Calculated properties

Formula; Space group; Case; Method; Result
CoFeB2; Amm2; -; DFT (LDA); net magnetic moment μ 0.1 μ_B/atom
Hg2PoTe; P4/mmm; ε_[110] = +3%, uniaxial; DFT-r2SCAN; lowest zone-centre optic mode frequency (negative when imaginary) 10.94 1/cm